Simulation summary

[HSE06 on r2SCAN geometries] amorphous InGaZnO₄ with a low mass density of 5.53 g cm⁻³, In atom (bonded to 4 O; 3.44 Å from the defect) at an O vacancy holding two H (charge +2; as one H on metal and a hydroxyl; the missing O was bonded to 1 In, 1 Ga and 1 Zn; nearest metals Zn at 1.9 Å, In at 2.1 Å, Ga at 2.7 Å, Zn at 3.4 Å and Zn at 3.4 Å) (remark: such values missed their lab check, which had only other elements; a learned potential made the glass): ¹¹⁵In quadrupolar coupling constant C_Q = 347 MHz
[HSE06 on r2SCAN geometries] amorphous In-Ga-Zn oxide (In:Ga:Zn = 2:1:1), In atom (with a share of the trapped electrons; neighbours O at 2.10, 2.14 and 2.26 Å; nearest metal Zn at 2.76 Å; 4.51 Å from the defect) at an O vacancy holding one H (charge -1; as H on metal; the missing O was bonded to 2 Ga and 1 Zn; nearest metals Ga at 1.7 Å, Ga at 1.9 Å, Zn at 2.4 Å, Ga at 2.6 Å and Ga at 3.7 Å) (remark: such values missed their lab check, which had only other elements; a learned potential made the glass; the structure isn't a minimum in HSE06; metals trap two of the electrons, and in HSE06 such forms are almost never as stable as charge +1): ¹¹⁵In quadrupolar coupling constant C_Q = -348 MHz, EFG asymmetry parameter η = 0.53
[r²SCAN] amorphous In-Ga-Zn oxide (In:Ga:Zn = 3:2:1), In atom (bonded to 6 O at 2.12 to 2.28 Å), defect-free, quenched sample 2 (remark: such values missed their lab check, which had only other elements; a learned potential made the glass; the sign means little, as η is near 1): ¹¹⁵In quadrupolar coupling constant C_Q = 141 MHz, EFG asymmetry parameter η = 0.97
[LAK on r2SCAN geometries] amorphous InGaO_x (In/Ga = 1/2), In atom (bonded to 6 O at 2.13 to 2.28 Å), quenched sample no. 1, free of defects (remark: such values missed their lab check, which had only other elements; a learned potential made the glass): ¹¹⁵In quadrupolar coupling constant C_Q = 98 MHz